DFT results

We ran r2SCAN on ZrScS (space group No. 129) and found that its reflectance (450 nm) is 40 %, its reflectance (550 nm) is 41 %, its reflectance (633 nm) is 41 % and its reflectance (650 nm) is 41 %.